First-principles data

[rVV10] tetragonal Ge5SSe3Te [I4mm, No. 107]: directionally averaged hole effective mass (harmonic mean) = 0.125 mₑ
[r2SCAN+D3(BJ)] monoclinic ScYNa2Se2S2 [P2/m, No. 10]: directionally averaged hole effective mass (harmonic mean) = 0.490 mₑ
[rev-vdW-DF2] cubic IrCaCsH6 [F-43m, No. 216] (remark: doubtful): directionally averaged hole effective mass (harmonic mean) = 7.122 mₑ
[PBEsol] monoclinic Y2SeS2 [C2/m, No. 12]: directionally averaged hole effective mass (harmonic mean) = 0.499 mₑ, Voigt–Reuss–Hill shear modulus = 31.38 GPa, VRH-averaged elastic modulus E = 77.67 GPa, maximum zone-centre phonon frequency ω_max of the modelled cell = 298.1 cm-1, mixing enthalpy with respect to C2/m Y2Se3 and C2/m Y2S3 = -2.708 meV per atom, Poisson's ratio from the Hill-averaged bulk and shear moduli = 0.237
[BEEF-vdW] tetragonal CaBaPF [P4/nmm, No. 129] (remark: doubtful): directionally averaged hole effective mass (harmonic mean) = 1.714 mₑ
[r2SCAN+D3(BJ)-ATM] Zn3Al3SbAs2Se3 [Cm]: directionally averaged hole effective mass (harmonic mean) = 0.269 mₑ, mixing enthalpy with respect to R3m ZnAlAsSe and R3m ZnAlSbSe = 1.939 meV per atom
[BEEF-vdW] orthorhombic ordered Cd0.25Mg0.75O [Cmmm, No. 65] (remark: doubtful): directionally averaged hole effective mass (harmonic mean) = 1.486 mₑ
[r2SCAN] tetragonal Li3PSe4 [I-42m, No. 121]: directionally averaged hole effective mass (harmonic mean) = 1.047 mₑ
[r2SCAN+rVV10] Ag2CaPbCl6 [R3] (remark: doubtful): directionally averaged hole effective mass (harmonic mean) = 1.426 mₑ
[r2SCAN] rhombohedral InKLi2Cl6 [R-3, No. 148] (remark: doubtful): directionally averaged hole effective mass (harmonic mean) = 1.714 mₑ
[PBEsol+D3(BJ)] trigonal BeBaAsH [P3m1, No. 156]: directionally averaged hole effective mass (harmonic mean) = 1.835 mₑ
[r2SCAN+rVV10] cubic NbAlPb2O6 [Fm-3m, No. 225]: directionally averaged hole effective mass (harmonic mean) = 0.446 mₑ
[rVV10] rhombohedral ScBi3Se3Te3 [R3m, No. 160]: directionally averaged hole effective mass (harmonic mean) = 0.781 mₑ
[r2SCAN+D3(BJ)] trigonal Sn3ZrSSe7 [P3m1, No. 156]: directionally averaged hole effective mass (harmonic mean) = 0.313 mₑ
[WC] tetragonal AlK2H5 [P4/mmm, No. 123]: directionally averaged hole effective mass (harmonic mean) = 0.923 mₑ
[rVV10] monoclinic ThCaI4Br2 [C2, No. 5] (remark: doubtful): directionally averaged hole effective mass (harmonic mean) = 1.226 mₑ
[OFR2] Sr2Ca2Mg2P2BiSb [Cm]: directionally averaged hole effective mass (harmonic mean) = 0.417 mₑ
[r2SCAN] tetragonal Zn2Y2AsSbO2 [P4mm, No. 99]: directionally averaged hole effective mass (harmonic mean) = 0.319 mₑ
[r2SCAN] orthorhombic Cu2NaKBr4 [I222, No. 23]: directionally averaged hole effective mass (harmonic mean) = 1.247 mₑ
[r2SCAN+D3(BJ)] Cu2SiCl6 [R3] (remark: doubtful): directionally averaged hole effective mass (harmonic mean) = 3.301 mₑ
[SOGGA] rhombohedral SnGaInSrO6 [R3, No. 146] (remark: doubtful): directionally averaged hole effective mass (harmonic mean) = 3.076 mₑ
[r2SCAN-L] RbK2F3 [Immm] (remark: doubtful): directionally averaged hole effective mass (harmonic mean) = 4.919 mₑ
[HSE06] orthorhombic Pb2BaS3 [Immm, No. 71] (remark: doubtful): directionally averaged hole effective mass (harmonic mean) = 0.296 mₑ
[PBEsol] orthorhombic Bi2Ag2SeSF4 [Amm2, No. 38]: directionally averaged hole effective mass (harmonic mean) = 0.518 mₑ, maximum zone-centre phonon frequency ω_max of the modelled cell = 384.3 cm-1
[rVV10] ZrPt2S5Se [P3m1] (remark: doubtful: the gap is so narrow that the bands may be inverted): directionally averaged hole effective mass (harmonic mean) = 0.806 mₑ
[LDA (VWN)] monoclinic AcLaLi4K2As4 [C2/m, No. 12]: directionally averaged hole effective mass (harmonic mean) = 0.344 mₑ
[HSE06] Cd2Hg2STe3 [P3m1] (remark: doubtful: the gap is so narrow that the bands may be inverted): directionally averaged hole effective mass (harmonic mean) = 0.101 mₑ
[HSE06+D3(BJ)] orthorhombic CuC2N3 [Cmcm, No. 63] (remark: doubtful): directionally averaged hole effective mass (harmonic mean) = 1.001 mₑ
[EV93] monoclinic ThCdK2S4 [P2/m, No. 10]: directionally averaged hole effective mass (harmonic mean) = 0.968 mₑ
[r2SCAN] monoclinic SnCaNa2STe3 [Cm, No. 8] (remark: doubtful): directionally averaged hole effective mass (harmonic mean) = 1.052 mₑ
[PBEsol] tetragonal PoAlGaO4 [I-4m2, No. 119]: directionally averaged hole effective mass (harmonic mean) = 1.296 mₑ, Voigt–Reuss–Hill shear modulus = 20.99 GPa, VRH-averaged elastic modulus E = 58.54 GPa, Poisson's ratio from the Hill-averaged bulk and shear moduli = 0.395
[r2SCAN] orthorhombic BiLiK2 [Cmcm, No. 63]: directionally averaged hole effective mass (harmonic mean) = 1.467 mₑ, maximum zone-centre phonon frequency ω_max of the modelled cell = 424.9 cm-1